DFT results

1. Ti-decorated Σ9 (114)[1$\bar{1}$0] symmetric tilt grain boundary in fcc Ir, solute in place of Ir, solute density per area 0.8 nm⁻²: r²SCAN (remark: a lower structure may exist) smallest distance between an titanium atom and any iridium atom 2.67 angstrom, Ti solute Bader net charge 1.65 e, normal expansion relative to the clean grain boundary 0.00 angstrom